1. individual Co atom on the (100) surface of Mo: PBEsol (remark: the same calculation in r2SCAN+rVV10 missed its lab check on metal adatoms; functionals disagree on its spin) atomic adsorption energy with respect to the isolated atom (negative means binding) -5.671 eV